Calculated properties

DFT (r2SCAN) gives MgCd2TeS2 (Cc) an average nearest-neighbor distance around S (CN = 4) of 2.531 Å and an average nearest-neighbor distance around Te (CN = 4) of 2.797 Å. DFT (PBE) gives CdZn3SeS2Te (Pmm2) an average nearest-neighbor distance around S (CN = 4) of 2.452 Å. DFT (PBE) predicts that Mg3Cd3Se4S2 (Cm) has an average nearest-neighbor distance around S (CN = 4) of 2.524 Å and an average nearest-neighbor distance around Se (CN = 4) of 2.639 Å.